DFT results

PBEsol predicts that In4S5Te in C2/m has a shear modulus (VRH average) of 23.50 GPa, an E_VRH of 60.68 GPa, a VRH Poisson's ratio of 0.291, a longitudinal acoustic velocity (polycrystalline average) of 3.940 km/s, a transverse wave speed c_T in a polycrystalline solid of 2.140 km/s and a Debye temperature from elastic wave velocities of 245.8 K. PBEsol gives chalcopyrite CuInS2 in I-42d, tetragonal a shear modulus (VRH average) of 26.55 GPa, an E_VRH of 71.30 GPa, a C11 of 96.04 GPa, a C12 of 64.57 GPa, a C13 of 65.61 GPa and a C33 of 96.99 GPa. PET-OMat-S (machine-learned potential) gives MgPd2Ag3 in P6/mmm, hexagonal a shear modulus (VRH average) of 36.76 GPa, an E_VRH of 97.02 GPa, a C11 of 134.8 GPa, a C12 of 72.11 GPa, a C13 of 53.55 GPa and a C33 of 180.7 GPa. PET-OMat-S (machine-learned potential) predicts that Ca3S2Se in P-3m1, trigonal has a shear modulus (VRH average) of 36.17 GPa, an E_VRH of 88.59 GPa, a C11 of 99.38 GPa, a C12 of 28.21 GPa, a C13 of 33.20 GPa and a C33 of 94.74 GPa. PET-MAD-S 1.6 (machine-learned potential) predicts that TiNb2C2 in Immm, orthorhombic has a shear modulus (VRH average) of 131.8 GPa, an E_VRH of 322.9 GPa, a VRH Poisson's ratio of 0.225, a longitudinal acoustic velocity (polycrystalline average) of 7.450 km/s, a transverse wave speed c_T in a polycrystalline solid of 4.441 km/s and a Debye temperature from elastic wave velocities of 625.6 K. SevenNet-l3i5 (machine-learned potential) predicts that Ca2ZrO4 in Pbam, orthorhombic has a shear modulus (VRH average) of 61.87 GPa, an E_VRH of 158.7 GPa, a VRH Poisson's ratio of 0.282, a longitudinal acoustic velocity (polycrystalline average) of 7.068 km/s, a transverse wave speed c_T in a polycrystalline solid of 3.893 km/s and a Debye temperature from elastic wave velocities of 540.2 K. PET-OMAD-S (machine-learned potential) gives KBaSb in P6_3/mmc, hexagonal a shear modulus (VRH average) of 15.45 GPa, an E_VRH of 38.00 GPa, a C11 of 43.33 GPa, a C12 of 23.67 GPa, a C13 of 7.73 GPa and a C33 of 46.91 GPa. PET-MAD-S 1.6 (machine-learned potential) predicts that MgTiAuLi in F-43m, cubic has a shear modulus (VRH average) of 39.59 GPa, an E_VRH of 102.5 GPa, a C11 of 109.8 GPa, a C12 of 69.60 GPa, a C44 of 62.15 GPa and a VRH Poisson's ratio of 0.294.